First-principles data

otherwise H-covered Si(110), reaction Cl* + H* → HCl(g) (recombinative desorption) at two top atoms that face each other across a trough (Si-Cl and Si-H), 1.25 nm² cell | r²SCAN+rVV10 (remark: this method missed its lab check on barriers) | activation energy: 2.96 eV | reverse activation barrier measured from the adsorbed final state: 0.07 eV | E_a,overall incl. desorption (largest energy increase from any state to a later one): 3.12 eV
β-Si3N4(0001) (NH2: 6.0/nm², NH: 6.0/nm²), reaction N-SiH(NMe2)2* + NH3 + NH3 → N-SiH(NH2)(NMe2)* + HNMe2 + NH3 (co-reactant's ligand exchange; following N-H* + SiH(NMe2)3 → N-SiH(NMe2)2* + HNMe2; the grafted Si is bonded to one NH of the surface), 1.50 nm² cell | r²SCAN+rVV10 (remark: this method missed its lab check on barriers) | energy barrier relative to the adsorbed reactants: 1.49 eV | energy of the transition state with respect to the infinitely separated reactants: 0.77 eV | E(TS) − E(adsorbed products): 1.27 eV
α-quartz SiO2(0001) with 9.7 F per nm², etch step (*O)2SiF2 + H(g) → (*O)SiHF2 + *O• (H• breaking the Si-O back bond, from the Si side), 1.44 nm² cell | HSE06-D3(BJ)//r²SCAN+rVV10 with a ωB97M-V cluster correction (remark: r2SCAN+rVV10 missed its lab check on barriers; a lower path may exist; semilocal DFT tends to lower or remove radicals' barriers) | activation barrier relative to the adsorbed reactants: 2.56 eV | E_TS (relative to separated reactants): 2.57 eV | energy barrier for the reverse reaction: 0.63 eV | overall energy barrier (largest rise from any state to a later one): 2.57 eV
Ge(111), with one H on each top Ge atom, reaction Ge-H* + AlMe3 → Ge-AlMe2* + CH4 (ligand exchange on a hydrogen-ended surface), 1.25 nm² cell | HSE06-D3(BJ)//r²SCAN+rVV10 (remark: not checked against measurements) | activation barrier relative to the adsorbed state: 0.86 eV | TS energy vs. separated reactants: 0.26 eV | reverse activation barrier measured from the adsorbed final state: 1.54 eV | E_a,overall incl. desorption (largest energy increase from any state to a later one): 0.86 eV
clean C(100)-(2×1) diamond with symmetric dimers, etch step CF4(g) → CF3 (on 1 C) + F (on 1 C) (CF4 breaking its C-F bond), 1.01 nm² cell | RPBE//r²SCAN+rVV10 (remark: not checked against measurements; its electronic state is in doubt; r2SCAN+rVV10's magnetism here may be an artefact) | activation barrier relative to the adsorbed reactants: 1.97 eV | E_TS (relative to separated reactants): 2.12 eV | energy barrier for the reverse reaction: 3.08 eV | overall energy barrier (largest rise from any state to a later one): 2.12 eV
otherwise clean InN(10-10), reaction In(CH3)2* + H* → InCH3* + CH4(g) (elimination from an adsorbed fragment; the group's CH3 leaves with the other site's H) at two bonded surface atoms (In-H and N-In(CH3)2), 1.61 nm² cell | r²SCAN+rVV10 (remark: not checked against measurements; a lower path may exist; the surface rearranged as it relaxed) | E_a (relative to the path's starting point): 1.64 eV | reverse activation barrier measured from the adsorbed final state: 1.80 eV
bare (0001) surface of α-Al2O3, etch step CH3Cl(g) → CH3 (on 1 O) + Cl (on 1 Al), with the surface's O-Al and O-Al formed (CH3Cl breaking its C-Cl bond), 1.37 nm² cell | r²SCAN+rVV10 (remark: not checked against measurements) | activation barrier relative to the adsorbed state: 1.12 eV | E_TS relative to the separated reactants: 0.16 eV | energy barrier for the back reaction: 2.04 eV
hydroxylated (001) surface of anatase TiO2, bearing 4.7 terminal OH groups per square nanometre, reaction O-H* + Ti(C5Me5)(OMe)3 → O-Ti(C5Me5)(OMe)2* + MeOH (first ligand exchange), 1.28 nm² cell | RPBE//r²SCAN+rVV10 (remark: r2SCAN+rVV10 missed its lab check on barriers; a lower path may exist) | activation barrier relative to the adsorbed state: 1.04 eV | TS energy vs. separated reactants: 1.02 eV | reverse activation barrier measured from the adsorbed final state: -0.03 eV | E_a,overall incl. desorption (largest energy increase from any state to a later one): 1.07 eV